{"formula": "amorphous Al2O3 with 7.2 OH groups/nm²", "case": "surface O atom (bonded to 3 Al; accepting an H bond from O; 2.9 Å below the adsorbate-free surface's top heavy atom) beside intact adsorbed SiH2Cl2, surface coverage 0.90 nm⁻²", "xc": "r²SCAN+rVV10", "remark": "one small patch, and a learned potential made the glass; the surface is metastable, as it has a lower form; a bond of the surface opens", "shortest bond length O-Al [Å]": 1.78, "longest bond length O-Al [Å]": 1.92, "hydrogen-bond length from H to its acceptor (accepted from O) [Å]": 1.61}